First-principles data

V5Fe10Ga4Ge (I4/m), (130) surface by DFT-r2SCAN -> surface energy γ 2.27 J m-2
triclinic Fe₉(OH)₂₇·5H₂O (P1) by r2SCAN+U+rVV10 -> formation energy -1.23 eV/atom